Within ωB97X-D3(BJ), the gas-phase abstraction Rh(acac)(cod) + OH → Rh(cyclo[CH2CH2CHCHCH2CHCHCH])(acac) + H2O (acac: acetylacetonate, cod: 1,5-cyclooctadiene) is found to have a Hirshfeld stockholder charge on the first product's rhodium atom of 0.35 e, a length of the newly formed O–H bond in the second product of 0.96 Å, a second-product Mayer bond order for the newly created O–H bond of 1.00 and a Hirshfeld partial charge q(O) in the second product of -0.33 e.